Relaxed structures from a DFT study of Hf(MeCp)2Me(OMe) adsorbed on bare β-Mo2N(001)

They can include metastable forms and reference structures, such as a clean host or a free molecule. Learned potentials proposed many of the starting structures, and made any amorphous part.

A slab (C14H20HfMo64N32O), relaxed in r2SCAN+rVV10 with the first 48 atoms held:
132
Lattice="12.0144 0 0 0 12.0144 0 0 0 30" pbc="T T F"
Mo 3.004 0 5
Mo 9.011 0 5
Mo 0 3.004 5
Mo 6.007 3.004 5
Mo 3.004 6.007 5
Mo 9.011 6.007 5
Mo 0 9.011 5
Mo 6.007 9.011 5
N 4.505 1.502 5.111
N 10.513 1.502 5.111
N 1.502 4.505 5.111
N 7.509 4.505 5.111
N 4.505 7.509 5.111
N 10.513 7.509 5.111
N 1.502 10.513 5.111
N 7.509 10.513 5.111
Mo 0 0 5.221
Mo 6.007 0 5.221
Mo 3.004 3.004 5.221
Mo 9.011 3.004 5.221
Mo 0 6.007 5.221
Mo 6.007 6.007 5.221
Mo 3.004 9.011 5.221
Mo 9.011 9.011 5.221
Mo 1.502 1.502 6.975
Mo 7.509 1.502 6.975
Mo 4.505 4.505 6.975
Mo 10.513 4.505 6.975
Mo 1.502 7.509 6.975
Mo 7.509 7.509 6.975
Mo 4.505 10.513 6.975
Mo 10.513 10.513 6.975
N 3.004 0 7.085
N 9.011 0 7.085
N 0 3.004 7.085
N 6.007 3.004 7.085
N 3.004 6.007 7.085
N 9.011 6.007 7.085
N 0 9.011 7.085
N 6.007 9.011 7.085
Mo 4.505 1.502 7.196
Mo 10.513 1.502 7.196
Mo 1.502 4.505 7.196
Mo 7.509 4.505 7.196
Mo 4.505 7.509 7.196
Mo 10.513 7.509 7.196
Mo 1.502 10.513 7.196
Mo 7.509 10.513 7.196
N 4.511 10.507 9.035
N 1.48 1.49 9.056
N 7.503 1.499 9.055
Mo 8.986 3.017 9.142
N 4.495 4.486 9.079
N 10.517 4.513 9.051
N 1.505 7.518 9.059
N 7.526 7.51 9.077
Mo 3.026 9.004 9.146
N 10.54 10.535 9.065
Mo 2.963 2.96 9.19
Mo 6.004 5.996 9.174
Mo 11.996 6.03 9.184
Mo 9.041 9.043 9.18
Mo 5.997 11.996 9.172
Mo 0.023 0.01 9.294
Mo 3.01 0.015 9.274
Mo 0.011 3.008 9.31
Mo 6.037 3.034 9.29
Mo 3.017 6.009 9.288
Mo 9.021 6.011 9.303
Mo 6.018 8.992 9.285
Mo 11.998 8.98 9.31
Mo 8.992 11.991 9.292
Mo 4.47 1.47 10.998
Mo 7.53 1.486 11.043
Mo 10.513 1.562 11.007
Mo 1.505 4.514 10.957
Mo 7.497 4.518 10.951
Mo 10.538 4.467 11.037
Mo 1.506 7.41 11.043
Mo 4.521 7.491 10.963
Mo 10.537 7.545 10.976
Mo 7.496 10.523 10.968
Mo 4.538 4.551 11.063
Mo 7.452 7.48 11.056
Mo 4.461 10.548 11.066
Mo 1.589 10.557 11.118
Mo 1.681 1.422 11.233
Mo 10.421 10.369 11.161
N 6.021 0.004 11.309
N 8.956 3.042 11.283
N 3.014 3.12 11.323
N 3.027 8.883 11.265
N 8.885 8.954 11.331
N 6.013 5.994 11.399
N 11.979 5.988 11.363
N 11.972 12.006 11.412
H 11.717 8.573 12.694
C 3.137 0.705 12.813
C 3.154 11.251 12.757
H 4.086 1.27 13.059
O 10.768 1.857 13.117
H 11.261 3.851 13.139
C 11.037 9.351 13.118
H 4.089 10.678 13.082
C 1.903 10.77 13.335
C 1.912 1.161 13.479
H 8.023 1.764 13.533
H 10.189 8.854 13.595
Hf 11.01 11.892 13.571
H 7.024 0.302 13.737
C 10.614 3.129 13.687
H 9.573 3.463 13.662
H 1.896 9.792 13.811
H 2.575 3.169 13.924
H 11.697 9.684 13.94
C 1.224 11.926 14.037
C 7.684 1.001 14.254
C 1.971 2.375 14.369
H 8.439 10.176 14.382
H 0.983 2.785 14.571
H 10.975 3.145 14.716
C 8.833 0.288 14.89
C 9.064 10.907 14.877
H 7.087 1.537 14.997
H 1.416 11.874 15.122
H 2.416 2.115 15.341
C 10.226 10.64 15.644
C 9.867 0.871 15.66
H 10.642 9.667 15.848
H 9.959 1.921 15.888
C 10.731 11.868 16.115
H 11.604 12.004 16.735

A slab (C14H20HfMo64N32O), relaxed in r2SCAN+rVV10 with the first 48 atoms held:
132
Lattice="12.0144 0 0 0 12.0144 0 0 0 30" pbc="T T F"
Mo 3.004 0 5
Mo 9.011 0 5
Mo 0 3.004 5
Mo 6.007 3.004 5
Mo 3.004 6.007 5
Mo 9.011 6.007 5
Mo 0 9.011 5
Mo 6.007 9.011 5
N 4.505 1.502 5.111
N 10.513 1.502 5.111
N 1.502 4.505 5.111
N 7.509 4.505 5.111
N 4.505 7.509 5.111
N 10.513 7.509 5.111
N 1.502 10.513 5.111
N 7.509 10.513 5.111
Mo 0 0 5.221
Mo 6.007 0 5.221
Mo 3.004 3.004 5.221
Mo 9.011 3.004 5.221
Mo 0 6.007 5.221
Mo 6.007 6.007 5.221
Mo 3.004 9.011 5.221
Mo 9.011 9.011 5.221
Mo 1.502 1.502 6.975
Mo 7.509 1.502 6.975
Mo 4.505 4.505 6.975
Mo 10.513 4.505 6.975
Mo 1.502 7.509 6.975
Mo 7.509 7.509 6.975
Mo 4.505 10.513 6.975
Mo 10.513 10.513 6.975
N 3.004 0 7.085
N 9.011 0 7.085
N 0 3.004 7.085
N 6.007 3.004 7.085
N 3.004 6.007 7.085
N 9.011 6.007 7.085
N 0 9.011 7.085
N 6.007 9.011 7.085
Mo 4.505 1.502 7.196
Mo 10.513 1.502 7.196
Mo 1.502 4.505 7.196
Mo 7.509 4.505 7.196
Mo 4.505 7.509 7.196
Mo 10.513 7.509 7.196
Mo 1.502 10.513 7.196
Mo 7.509 10.513 7.196
N 7.503 1.503 9.045
N 7.533 7.543 9.043
N 10.499 10.494 9.043
Mo 6.002 0.011 9.147
N 1.485 1.495 9.076
N 4.511 4.519 9.079
N 10.494 4.507 9.062
Mo 0.012 5.991 9.113
N 1.508 7.508 9.051
N 4.515 10.51 9.066
Mo 3.004 2.994 9.173
Mo 8.987 3.004 9.189
Mo 6.034 6.024 9.173
Mo 3.02 8.989 9.189
Mo 11.984 11.983 9.167
Mo 3.014 0.017 9.291
Mo 9.03 0.004 9.273
Mo 5.996 3.006 9.296
Mo 0.041 3.05 9.281
Mo 2.993 6.022 9.306
Mo 8.949 5.98 9.28
Mo 0.012 9.049 9.289
Mo 5.981 8.976 9.312
Mo 9.032 9.027 9.305
Mo 1.542 10.541 10.948
Mo 4.495 1.502 10.968
Mo 10.496 1.471 10.989
Mo 1.501 4.483 10.956
Mo 7.507 4.485 10.979
Mo 10.485 4.519 11.042
Mo 4.498 7.512 10.966
Mo 7.571 1.449 11.074
Mo 1.552 1.573 11.06
Mo 4.464 4.459 11.055
Mo 7.406 7.41 11.108
Mo 10.594 7.514 11.071
Mo 1.386 7.603 11.062
Mo 4.456 10.503 11.05
N 0.046 5.911 11.236
Mo 7.577 10.604 11.162
Mo 10.457 10.693 11.199
N 0.138 0.019 11.295
N 5.907 0.025 11.269
N 9.015 3.018 11.33
N 5.944 5.921 11.32
N 3.015 3.012 11.402
N 3.005 8.98 11.357
N 8.999 8.975 11.425
H 0.572 8.668 12.701
C 8.31 0.135 12.794
C 9.78 0.148 12.786
H 10.337 1.106 13.03
C 11.719 8.007 13.01
H 7.734 1.066 13.111
O 7.124 7.753 13.198
H 5.087 8.03 13.202
C 7.844 10.911 13.417
C 10.255 10.929 13.416
H 7.319 4.963 13.541
H 0.106 7.129 13.516
Hf 9.125 8.017 13.549
H 8.771 3.978 13.801
H 5.644 6.45 13.835
C 5.876 7.517 13.793
H 11.385 8.699 13.805
H 5.859 11.66 13.818
C 9.061 10.235 14.045
H 11.201 10.939 13.951
H 6.071 9.967 14.244
C 6.569 10.936 14.223
C 8.068 4.655 14.289
H 10.891 5.463 14.32
C 10.166 6.084 14.829
H 5.834 7.947 14.795
C 8.776 5.825 14.892
H 7.523 4.086 15.047
H 9.041 10.414 15.131
H 6.782 11.216 15.265
C 10.438 7.255 15.581
C 8.201 6.849 15.68
H 11.409 7.689 15.757
H 7.157 6.926 15.937
C 9.215 7.734 16.097
H 9.084 8.606 16.719

A slab (C14H20HfMo64N32O), relaxed in rev-vdW-DF2 with the first 48 atoms held:
132
Lattice="12.0456 0 0 0 12.0456 0 0 0 30.078" pbc="T T F"
Mo 3.012 0 5.013
Mo 9.034 0 5.013
Mo 0 3.012 5.013
Mo 6.023 3.012 5.013
Mo 3.012 6.023 5.013
Mo 9.034 6.023 5.013
Mo 0 9.034 5.013
Mo 6.023 9.034 5.013
N 4.517 1.506 5.124
N 10.54 1.506 5.124
N 1.506 4.517 5.124
N 7.529 4.517 5.124
N 4.517 7.529 5.124
N 10.54 7.529 5.124
N 1.506 10.54 5.124
N 7.529 10.54 5.124
Mo 0 0 5.235
Mo 6.023 0 5.235
Mo 3.012 3.012 5.235
Mo 9.034 3.012 5.235
Mo 0 6.023 5.235
Mo 6.023 6.023 5.235
Mo 3.012 9.034 5.235
Mo 9.034 9.034 5.235
Mo 1.506 1.506 6.993
Mo 7.529 1.506 6.993
Mo 4.517 4.517 6.993
Mo 10.54 4.517 6.993
Mo 1.506 7.529 6.993
Mo 7.529 7.529 6.993
Mo 4.517 10.54 6.993
Mo 10.54 10.54 6.993
N 3.012 0 7.103
N 9.034 0 7.103
N 0 3.012 7.103
N 6.023 3.012 7.103
N 3.012 6.023 7.103
N 9.034 6.023 7.103
N 0 9.034 7.103
N 6.023 9.034 7.103
Mo 4.517 1.506 7.215
Mo 10.54 1.506 7.215
Mo 1.506 4.517 7.215
Mo 7.529 4.517 7.215
Mo 4.517 7.529 7.215
Mo 10.54 7.529 7.215
Mo 1.506 10.54 7.215
Mo 7.529 10.54 7.215
N 1.484 1.492 9.084
N 7.523 1.502 9.083
N 4.508 4.5 9.103
N 10.544 4.521 9.079
N 1.509 7.532 9.085
N 7.543 7.527 9.101
N 4.522 10.534 9.062
N 10.565 10.559 9.085
Mo 2.976 2.973 9.212
Mo 9.015 3.021 9.171
Mo 6.02 6.014 9.197
Mo 12.029 6.042 9.206
Mo 3.028 9.029 9.176
Mo 9.061 9.06 9.196
Mo 6.011 12.031 9.199
Mo 0.015 0.007 9.327
Mo 3.014 0.014 9.293
Mo 0.013 3.011 9.329
Mo 6.047 3.038 9.307
Mo 3.024 6.023 9.309
Mo 9.044 6.029 9.32
Mo 6.035 9.019 9.305
Mo 12.037 9.01 9.323
Mo 9.021 12.026 9.309
Mo 4.484 1.476 11.037
Mo 1.505 4.527 10.996
Mo 7.517 4.529 10.991
Mo 4.536 7.511 11.004
Mo 10.568 7.566 11.015
Mo 7.517 10.549 11.006
Mo 7.545 1.494 11.074
Mo 10.535 1.566 11.055
Mo 10.561 4.49 11.069
Mo 4.549 4.56 11.094
Mo 1.51 7.442 11.076
Mo 7.477 7.499 11.088
Mo 4.48 10.575 11.098
Mo 10.467 10.404 11.186
Mo 1.595 10.581 11.155
N 6.039 0.006 11.339
Mo 1.674 1.435 11.257
N 3.02 3.122 11.345
N 8.984 3.051 11.314
N 3.038 8.913 11.295
N 8.92 8.987 11.34
N 6.031 6.01 11.417
N 12.015 6.006 11.38
N 12.01 12.038 11.448
H 11.746 8.557 12.686
C 3.145 0.711 12.838
C 3.163 11.284 12.787
H 4.104 1.281 13.09
C 11.068 9.348 13.124
H 4.108 10.71 13.117
O 10.782 1.847 13.175
H 11.238 3.861 13.207
C 1.918 10.801 13.385
C 1.928 1.166 13.523
H 8.01 1.697 13.635
H 10.212 8.853 13.608
Hf 11.049 11.908 13.616
H 9.553 3.433 13.748
C 10.608 3.117 13.762
H 7.023 0.228 13.895
H 11.75 9.666 13.944
H 1.913 9.818 13.868
H 2.594 3.187 13.959
C 1.243 11.963 14.082
C 7.706 0.936 14.386
C 1.99 2.387 14.411
H 8.502 10.142 14.452
H 0.996 2.801 14.623
H 10.984 3.126 14.795
C 9.135 10.878 14.945
C 8.885 0.23 14.982
H 7.135 1.482 15.155
H 1.419 11.913 15.177
H 2.446 2.125 15.387
C 9.931 0.818 15.743
C 10.319 10.614 15.69
H 10.751 9.637 15.88
H 10.014 1.872 15.989
C 10.819 11.847 16.17
H 11.705 11.986 16.782

A slab (C14H20HfMo64N32O), relaxed in vdW-DF2 with the first 48 atoms held:
132
Lattice="12.3616 0 0 0 12.3616 0 0 0 30.867" pbc="T T F"
Mo 3.091 0 5.144
Mo 9.271 0 5.144
Mo 0 3.091 5.144
Mo 6.181 3.091 5.144
Mo 3.091 6.181 5.144
Mo 9.271 6.181 5.144
Mo 0 9.271 5.144
Mo 6.181 9.271 5.144
N 4.635 1.545 5.259
N 10.817 1.545 5.259
N 1.545 4.635 5.259
N 7.726 4.635 5.259
N 4.635 7.726 5.259
N 10.817 7.726 5.259
N 1.545 10.817 5.259
N 7.726 10.817 5.259
Mo 0 0 5.372
Mo 6.181 0 5.372
Mo 3.091 3.091 5.372
Mo 9.271 3.091 5.372
Mo 0 6.181 5.372
Mo 6.181 6.181 5.372
Mo 3.091 9.271 5.372
Mo 9.271 9.271 5.372
Mo 1.545 1.545 7.177
Mo 7.726 1.545 7.177
Mo 4.635 4.635 7.177
Mo 10.817 4.635 7.177
Mo 1.545 7.726 7.177
Mo 7.726 7.726 7.177
Mo 4.635 10.817 7.177
Mo 10.817 10.817 7.177
N 3.091 0 7.29
N 9.271 0 7.29
N 0 3.091 7.29
N 6.181 3.091 7.29
N 3.091 6.181 7.29
N 9.271 6.181 7.29
N 0 9.271 7.29
N 6.181 9.271 7.29
Mo 4.635 1.545 7.404
Mo 10.817 1.545 7.404
Mo 1.545 4.635 7.404
Mo 7.726 4.635 7.404
Mo 4.635 7.726 7.404
Mo 10.817 7.726 7.404
Mo 1.545 10.817 7.404
Mo 7.726 10.817 7.404
N 1.513 1.528 9.335
N 7.72 1.536 9.338
N 10.826 4.639 9.327
N 1.546 7.742 9.331
N 4.639 10.808 9.309
Mo 9.25 3.103 9.42
N 4.619 4.611 9.354
Mo 6.172 6.17 9.442
Mo 12.35 6.208 9.445
N 7.74 7.732 9.357
Mo 3.105 9.263 9.41
N 10.85 10.849 9.363
Mo 3.045 3.04 9.462
Mo 9.301 9.315 9.464
Mo 6.166 12.338 9.455
Mo 0.031 0.019 9.63
Mo 3.095 0.018 9.57
Mo 0.011 3.087 9.624
Mo 6.214 3.129 9.588
Mo 3.107 6.186 9.587
Mo 9.272 6.184 9.597
Mo 12.34 9.243 9.621
Mo 6.187 9.254 9.591
Mo 9.26 12.335 9.607
Mo 4.612 1.527 11.325
Mo 1.549 4.644 11.293
Mo 7.713 4.646 11.295
Mo 4.638 7.711 11.307
Mo 10.817 7.721 11.288
Mo 7.719 10.829 11.313
Mo 7.749 1.55 11.372
Mo 10.816 1.611 11.369
Mo 10.838 4.61 11.362
Mo 4.685 4.701 11.4
Mo 1.533 7.611 11.376
Mo 7.668 7.7 11.396
Mo 4.607 10.89 11.394
Mo 10.71 10.641 11.531
Mo 1.652 10.864 11.468
Mo 1.747 1.463 11.582
N 9.216 3.144 11.627
N 3.11 3.227 11.642
N 3.118 9.14 11.571
N 6.216 0.022 11.653
N 6.196 6.178 11.727
N 12.314 6.157 11.694
N 9.142 9.195 11.683
N 12.305 12.346 11.8
H 12.011 8.858 13.14
C 3.251 11.595 13.208
C 3.23 0.712 13.277
H 4.172 1.274 13.484
H 4.189 11.03 13.485
O 11.068 1.864 13.566
C 11.373 9.635 13.588
H 11.38 3.915 13.665
C 2.002 11.102 13.775
C 2.006 1.162 13.93
Hf 11.353 12.221 14.021
H 10.519 9.152 14.066
C 10.851 3.124 14.223
H 1.975 10.121 14.237
H 8.075 1.67 14.334
H 9.787 3.361 14.272
H 7.285 0.09 14.428
H 2.675 3.179 14.391
H 12.038 9.975 14.397
C 1.282 12.267 14.456
C 2.029 2.405 14.809
H 1.038 2.838 14.943
C 7.872 0.816 14.994
H 8.866 10.393 15.075
H 11.28 3.106 15.224
C 9.136 0.194 15.537
C 9.469 11.171 15.518
H 1.43 12.207 15.547
H 7.243 1.194 15.808
H 2.41 2.15 15.81
C 10.693 10.992 16.231
C 10.168 0.86 16.256
H 11.18 10.052 16.433
H 10.19 1.912 16.483
C 11.132 12.267 16.673
H 12.018 0.109 17.252
